DFT results

Q: What does WC give for rhombohedral In1 N2 Y1 in R3̄m, no. 166?
A: The CBM effective mass is 0.17 m₀.

Task: estimate the r2SCAN result for monoclinic Cd4 S1 Se1 Te2 in Pm, no. 6.
Answer: CBM effective mass 0.10 m₀

Q: What does vdW-DF-C09 give for Ca2MgH4P2O10 in P-1 (+1% biaxial strain in the (001) plane)?
A: The CBM effective mass is 0.46 m₀.

Q: What does PBE+D3(BJ) give for monoclinic O8 Sn3 Zn2 in C2/m, no. 12 (at p = 1.5 GPa)?
A: The CBM effective mass is 0.21 m₀.

Task: estimate the PBE+D3 result for corundum-type In2O3 in R-3c (-1.6% biaxial strain in the (0001) plane).
Answer: CBM effective mass 0.16 m₀
Experimentally, unstrained In2O3 (Ia-3) has an electron mass of 0.3 m_e (crystalline).

Q: What does PBEsol give for 2H-aluminium nitride ((101̄0) plane strained biaxially by +0.5%)?
A: The CBM effective mass is 0.29 m₀.

Task: estimate the vdW-DF result for NiAs-type baria in P6₃/mmc, no. 194.
Answer: CBM effective mass 0.56 m₀
In experiments on BaO (phase not stated), the electron mass is 0.59 m_e (600 K, Hall mobility).

Task: estimate the PBEsol result for tetragonal As1 Bi1 Ca2 K2 in P4mm, no. 99.
Answer: CBM effective mass 0.19 m₀